DFT results

[r2SCAN+rVV10] 2H-MoSe2 (P63/mmc) with F on 1% of the Se sites (3.2×10²⁰ cm⁻³), bulk layered crystal, periodic array of neutral dopants, at the undoped r2SCAN+rVV10 lattice, site symmetry m (remark: not checked against measurements; another form is close in energy, and other methods may prefer it): mean nearest-neighbor distance of F = 2.334 Å, shortest nearest-neighbor distance of F = 2.164 Å, longest nearest-neighbor distance of F = 2.675 Å, displacement of F from the lattice site = 0.48 Å, magnetic moment per dopant = 1 μB, mean nearest-neighbor distance of the replaced atom in the undoped host = 2.530 Å